DFT results

formula; space group; case; theory; remark; result
RuB2; Pmmn; r2SCAN structure, axes a < c < b; LAK + Boltzmann transport with a constant mean free path; the same calculation in r2SCAN missed its lab check; "apparent Hall density at T = 295 K based on the magnitude of the average RH 10.9 ×10²² cm⁻³; μH(295 K) per nm of mean free path 0.292 cm² V⁻¹ s⁻¹"
MeSO3H adsorbed on bare Cu(111); -; coverage 1.14 per nm², intact; r2SCAN+rVV10; -; "sum of the net atomic Bader charges over the adsorbate -0.08 e; work function change upon adsorption 0.01 eV"
peroxide-type STH defect (q = +2) in a-InGaZnO4 (low density, 4.75 g cm⁻³); -; on atoms no more than a few Å from an O site at the VB top that originally had Zn–O bonds of 1.85 and 1.91 Å and one In–O bond of 2.08 Å; DFT (r2SCAN); "a learned potential made the glass; not checked against measurements, and a related check on crystals missed; a single hole may be bound too weakly; one site in one model; includes a lasting rearrangement of the glass; the holes would rather be in the valence band"; correlation energy U including structural relaxation -0.03 eV
amorphous InGaZnO_x (In/Ga/Zn molar ratio 4/2/3); -; "O atom (bonded to 3 In and 1 Zn; 2.84 Å from the defect) at an O vacancy (charge +2; the missing O was bonded to 2 In and 1 Zn; nearest metals Zn at 2.0 Å, In at 2.4 Å, In at 2.6 Å, In at 3.1 Å and Zn at 3.1 Å)"; LAK on r2SCAN geometries; "such values missed their lab check; a learned potential made the glass; the sign means little, as η is near 1"; ¹⁷O C_Q -1.77 MHz
product complex for the gas-phase protonolysis reaction Pt(CH2CHCH2)2 + HCl → Pt(CH2CHCH2)Cl + CH3CHCH2; -; 2S+1 = 1; PW6B95-D3(BJ)//ωB97X-D3(BJ); not checked against measurements; enthalpy minus the summed enthalpies of the isolated reactants, all at 298 K -110.5 kJ/mol
dissociative electron capture by gaseous MoH2Cl4 to give MoHCl4⁻ and atomic hydrogen; -; -; PBE0-D3(BJ)//ωB97X-D3(BJ); "not checked against measurements; the neutral has a lower form"; thermochemical onset at 0 K -2.03 eV
atomic oxygen adsorbed on iridium (111) with CH2CHCH2 preadsorbed at 1.9 per nm²; -; in-plane cell area 1.03 nm²; optB88-vdW//rev-vdW-DF2; the same calculation in rev-vdW-DF2 missed its lab check on clean surfaces; "formation energy ΔEf with respect to gaseous H2O and H2 0.39 eV; adsorption energy penalty vs. the clean surface (positive = weaker binding) 0.00 eV"
clean NiSi(010) (Pnma setting, b the shortest axis); -; "surface Si atom (bonded to 4 Ni and Si, and to C of the adsorbate; level with the adsorbate-free surface's top heavy atom) beside intact adsorbed CF3COOH, adsorbed at a surface density of 0.89 × 10¹⁴ per cm²"; RPBE ΔSCF on r2SCAN+rVV10 geometries; "its lab check passed, but had no case like this; the thin slab distorts; the surface is metastable, as it has a lower form; at best metastable, as a reacted form is lower"; "binding energy Eb of the silicon 2p3/2 level with respect to the Fermi energy after calibration to one experimental line 99.40 eV; Si 2p3/2 core-level shift with respect to the substrate line -0.28 eV"
amorphous InGaZnO_x (In/Ga/Zn molar ratio 3/1/1); -; "O atom (bonded to 2 Ga and 1 Zn; 2.61 Å from the defect) at interstitial H (charge -1; as a hydroxyl; nearest metals Zn at 2.3 Å, Zn at 2.4 Å, Ga at 2.5 Å, Ga at 2.6 Å and In at 2.6 Å)"; DFT (r2SCAN); "not checked against measurements; a learned potential made the glass; it may ionize in a larger cell; metals trap two of the electrons, and in HSE06 such forms are almost never as stable as charge +1; without the cell's charged background, about 0.2 eV higher per unit of positive charge; with the core hole its sign may differ"; "initial-state O 1s core-level binding energy shift relative to the O average in the defect-free film 0.05 eV; O 1s BE shift (initial state only, same atom, defective minus pristine) -0.24 eV"
isolated P⁰–Re⁰ atom pair; -; state: lowest found, ratio: interaction energy / unscreened nuclear repulsion energy; scalar-relativistic r2SCAN; not checked against measurements; "screening function of the repulsive pair potential at 0.25 Å 0.161; screening function of the repulsive pair potential at 0.3 Å 0.123; screening function of the repulsive pair potential at 0.35 Å 0.0961; screening function of the repulsive pair potential at 0.4 Å 0.0763; screening function of the repulsive pair potential at 0.45 Å 0.0608; screening function of the repulsive pair potential at 0.5 Å 0.0486"
orthorhombic Pca2₁ ZrO2; -; film orientation (111), biaxial strain +1%, switching mode uniform, path via tetragonal; r2SCAN+rVV10; -; "VTS per cation 34.21 Å3; theoretical band gap (at the transition state) 4.65 eV"
clean NiAl(110) slab; -; "surface Al atom (bonded to 6 Ni and 3 Al, and to O of the adsorbate; 0.1 Å above the adsorbate-free surface's top heavy atom) beside reacted W(CO)6 (split into C5O5W (on Al and Ni) and CO (on Ni)), adsorbed at a surface density of 1.08 × 10¹⁴ per cm²"; RPBE ΔSCF on r2SCAN+rVV10 geometries; "its lab check passed, but had no case like this; its calibration, in a metal, may not carry over; other products may be lower"; binding energy Eb of the aluminum 2p3/2 level with respect to the Fermi energy after calibration to one experimental line 72.96 eV
aqueous conversion of [Ag(NO3)(H2O)3] (distorted tetrahedral, singlet, ligand bound by 1 O) to [Ag(NO3)(H2O)2] (seesaw, singlet, ligand bound by 2 O); -; "balanced by liquid water; ligand, in any protonation state: nitrate"; PBE0-D3(BJ)/SMD//B3LYP-D4 with no outer waters; not checked against measurements; standard Gibbs free energy change at 25 °C -8.4 kJ/mol
CF3CO adsorbed on I-precovered Rh(111) with 4.0 I atoms per nm²; -; in-plane cell area 1.01 nm²; rev-vdW-DF2; -; "smallest bond length between O of the adsorbate and Rh of the surface 2.16 Å; smallest bond length between C of the adsorbate and Rh of the surface 1.92 Å; intra-adsorbate O–C bond length 1.26 Å; C–C bond distance in the adsorbate 1.55 Å; longest C-F bond length in the adsorbate 1.36 Å"
wurtzite GaN with 8.33% Er on the cation sublattice; -; σ = 0, monodomain, single SQS configuration, Ga44Er4N48; r2SCAN+rVV10; not checked against measurements; "elastic constant C11 325 GPa; elastic constant C12 136 GPa; elastic constant C13 110 GPa; elastic constant C33 336 GPa; elastic constant C44 87 GPa"
clean W(110); -; "reaction Mo(C6H6)2 → C12H11Mo* + H* (by C-H scission) at a full inhibitor layer of acetylacetone (enol) (bound by Hacac → C5H7O2* + ½ H2; 2.7 per nm²), A = 1.48 nm² per cell"; r2SCAN+rVV10; -; "transition-state Bader charge of the reacting W atom 0.35 e; transition-state Bader charge of the reacting C atom -0.31 e; transition-state Bader charge of the reacting H atom -0.14 e"
hydroxylated α-cristobalite SiO2(101) (single silanols, 4.9 OH/nm²); -; "C atom (in C8H21HfN2O2; bonded to 2 H, O and C; one of 2 alike) of the adsorbed product of the step O-Hf(NEtMe)3* + glycol → O-Hf(NEtMe)2(OCH2CH2OH)* + HNEtMe (earlier: Hf(NEtMe)4 binds at O-H and loses NEtMe as HNEtMe), adsorbed at a surface density of 0.61 × 10¹⁴ per cm²"; PBEsol ΔSCF on r2SCAN+rVV10 geometries; "its lab check passed, but had no case like this; the product may have lower forms"; C 1s core ionization energy (relative to the vacuum level of the surface with no adsorbate, calibrated using one experimental peak) 292.34 eV
SrZn5; Pnma; r2SCAN structure, axes b < c < a; r2SCAN + Boltzmann transport with a constant relaxation time; "this method missed its lab check on Hall coefficients for a constant mean free path; a component's sign depends on the scattering that is assumed"; "ordinary low-field Hall coefficient RH for B ∥ a at 295 K (negative for electrons) 1.13 ×10⁻¹⁰ m³/C; ordinary Hall coefficient R0 at 295 K in a weak field parallel to b (negative for electron-like carriers) 0.009 ×10⁻¹⁰ m³/C; low-field ordinary Hall coefficient RH at 295 K for B ∥ c -0.712 ×10⁻¹⁰ m³/C; 295 K ordinary Hall coeff. (low field, avg. over directions, − for electrons, + for holes) 0.143 ×10⁻¹⁰ m³/C"
amorphous HfO2 with 6.7 OH per nm²; -; reaction O-H* + MoO2Br2 → O-MoOBr2(OH)*, 1.19 nm² cell; r2SCAN+rVV10; one patch of a glass that a learned potential made; transition-state Bader charge of the reacting Mo atom 2.54 e
(0001)-oriented β-Si3N4 covered by NH2 and NH species at respective areal densities of 6.0 and 6.0 per nm²; -; "etch step (*N)SnF3 + HCl(g) → *NH + SnClF3(g) (HCl breaking the last Sn-N back bond; once the site has reacted with 2 HF; Sn in place of the reacting Si atom; the site also has a dative bond to *NH; the site also has a dative bond to *NH2), simulation cell of 1.50 nm²"; r2SCAN+rVV10; -; "ΔZPE for reactant adsorption 0.04 eV; zero-point correction ΔE_ZPE to the energy of reaction from isolated reactants to isolated products 0.07 eV"
gaseous SrCp; -; name: (cyclopentadienyl)strontium; ωB97M-V without VV10//ωB97X-D3(BJ); not checked against measurements; mean static electronic polarisability 31.2 Å3
Ru(0001) slab with an ordered (2×2) overlayer of O adatoms in threefold hcp positions (¼ monolayer); -; "C atom (in CH3Al; bonded to 3 H and Al) of reacted AlHMe2 (split into CH4Al (on O and Ru) and CH3 (on Ru)), adsorbed at a surface density of 0.99 × 10¹⁴ per cm²"; RPBE ΔSCF on r2SCAN+rVV10 geometries; "not checked against measurements; other products may be lower; the hole is probably overscreened in this small cell"; core-level C 1s binding-energy shift (relative to C bonded to 3 H and Al in gaseous AlHMe2, after adding the adsorbate-free surface's work function) -0.77 eV
amorphous Al2O3 film surface with an areal OH density of 7.2/nm²; -; "reaction O-H* + MoOF4 → O-MoOF3* + HF at a full inhibitor layer of aniline (bound by aniline + OH* → C6H6N* + H2O; 4.5 per nm²), 10 Pa gas pressure, 1.11 nm² cell"; transition-state theory on HSE06-D3(BJ)//r2SCAN+rVV10; "not checked against measurements; from a constrained structure, not a true saddle; includes a rearrangement of the surface; its electronic state is in doubt; one patch of a glass that a learned potential made; other bonds change too; the slab has a lower form; the true top may be higher; with estimated vibrations"; "log10 of net reaction events per site per second at 250 °C, disregarding competing reactions -16.5; log10 of net reaction events per site per second at 400 °C, disregarding competing reactions -13.0; log10 of net reaction events per site per second at 550 °C, disregarding competing reactions -10.8"
shorted SrRuO3(001)/BaTiO3(001)/SrRuO3(001) MFM stack (tetragonal P4mm ferroelectric, SrO electrode termination); -; 17 cation planes with TiO2 outermost, ε_biaxial = -3%, SrRuO3 (Pm-3m perovskite) strained to the film's in-plane cell, sharp-interface monodomain model; PBEsol on r2SCAN+rVV10 geometries; "the same calculation in HSE06 missed its lab check; sensitive to spin; carriers spilled into the film in r2SCAN+rVV10, so barriers and fields reflect a pinned band edge, not the interface"; "electron barrier Φe at the interface with negative bound polarization charge 1.09 eV; Φn (P pointing toward the interface) -0.20 eV; Φp (P pointing away from the interface) 0.77 eV; depth of the valence-band maximum below the electrode Fermi level (P toward the interface) 2.07 eV"
gas-phase reaction GeH3(NHMe) → GeH2 + MeNH2; -; -; PBE0-D3(BJ); not checked against measurements; "HTS − H_reactants at 298 K, single step 215.1 kJ/mol; Δ‡S (one step, 298 K, 1 bar) -2 J/(mol K)"
anion dissociation (Si2H4⁻ → Si2H3⁻ + H, gas phase); -; parent molecule: disilene; ωB97M-V//ωB97X-D3(BJ); not checked against measurements; dissociation energy D_0 2.39 eV
gaseous TaMeF4; -; -; PBE0-D3(BJ); -; "dipole moment 1.69 D; highest occupied molecular orbital (HOMO) energy -9.64 eV; theoretical frontier orbital energy gap 7.38 eV; zero-point correction 115.8 kJ/mol; standard molar entropy S°_m(298 K) 382 J/(mol K); harmonic vibrational frequency of the most intense IR band 713 1/cm"
H2O on the Si(100)-(2×1):F surface, one F on every dimer atom; -; molecular adsorbate, areal density 0.85 nm⁻²; RPA+rSE@PBEsol//r2SCAN+rVV10; not checked against measurements; Ead (negative values indicate attraction to the surface) -0.58 eV
bare Si0.5Ge0.5(100), with buckled dimers (p(2×2)); -; PCl3 adsorbed, 1.22 nm² cell; rev-vdW-DF2//r2SCAN+rVV10; "not checked against measurements; one random arrangement of the alloy"; molecular adsorption energy (negative if bound) -0.87 eV
the aqueous equilibrium [Pd(C3H4N2)(H2O)3]²⁺ ⇌ [Pd(C3H4N2)(OH)(H2O)2]⁺ + H⁺; -; ligand, in any protonation state: pyrazole; ωB97M-V/SMD//B3LYP-D4 with 12 explicit outer waters plus a DLPNO-CCSD(T) correction found without them; "the same calculation in ωB97M-V/SMD missed its lab check; the method's mean absolute error on like measurements is 1.9 log units"; acid ionization constant (pK_a) at 25 °C 1.4
the reaction CH3CH2CH3* → CH3CHCH3* + H* on Si-terminated C49-TiSi2(021) (axes a < c < b); -; -; rev-vdW-DF2; this method missed its lab check; "Ea from the adsorbed reactant 1.41 eV; transition-state energy relative to the gas-phase reactant 1.13 eV"
Mo(N(CH3)2)2(NH3) adsorbed on Mo/N-terminated β-Mo2N(001); -; -; rev-vdW-DF2; -; "Bader net charge Q_ads -0.26 e; adsorption-induced work function shift Δφ for a surface area of 1.08 nm² per adsorbate -1.43 eV; highest adsorbate normal-mode frequency (harmonic approximation) 3434 1/cm"